Computed values

* AlAgZr in Cmcm, no. 63: EAM (force field) (remark: doubtful: it relaxed to a cell whose proportions differ from the given one's by over 8%) cell volume per atom 19.3 Å³/atom